Calculated properties

Ta2NbWS6 (space group R3) / DFT-PBEsol / D(E) averaged from about 0.2 eV below to about 0.2 eV above EF: 0.549 states/eV per atom / GH: 60.64 GPa / aggregate Young's modulus Y (VRH): 160.9 GPa / elastic stiffness constant C11: 183.5 GPa / elastic stiffness constant C12: 121.3 GPa / elastic stiffness constant C13: 138.8 GPa
YbNi4Cd (space group F-43m), -3% (111) biaxial strain, out-of-plane dimension fixed / HISS / D(E) averaged from about 0.2 eV below to about 0.2 eV above EF: 0.450 states/eV per atom / E_strained − E_unstrained: 25.26 meV/atom / half-trace of the in-plane stress tensor (compression negative): -10.55 GPa
PtAu2Zn (space group I-4m2) / hybrid DFT (HSE06) / D(E) averaged from about 0.2 eV below to about 0.2 eV above EF: 0.201 states/eV per atom / average Fermi velocity: 12.94 10⁵ m/s
YCo2P2 (space group I4/mmm), -2.4% (100) biaxial strain / DFT-PBEsol / D(E) averaged from about 0.2 eV below to about 0.2 eV above EF: 0.483 states/eV per atom / near-EF spin polarization: -2.53 % / maximum local spin moment: 0.568 μ_B / E_strained − E_unstrained: 18.16 meV/atom / half-trace of the in-plane stress tensor (compression negative): -9.525 GPa
CaYCuAl (space group F-43m), fixed CaYCuGa cell / WC / D(E) averaged from about 0.2 eV below to about 0.2 eV above EF: 0.624 states/eV per atom / average Fermi velocity: 4.541 10⁵ m/s
TaSi (space group I41/amd) / WC / D(E) averaged from about 0.2 eV below to about 0.2 eV above EF: 0.698 states/eV per atom / average Fermi velocity: 4.738 10⁵ m/s
Mg4Au2In (space group R-3m) / DFT (LDA) / D(E) averaged from about 0.2 eV below to about 0.2 eV above EF: 0.339 states/eV per atom
AuCu5 (space group P-62m), on the lattice of AuZn5 / DFT-PBEsol / D(E) averaged from about 0.2 eV below to about 0.2 eV above EF: 0.336 states/eV per atom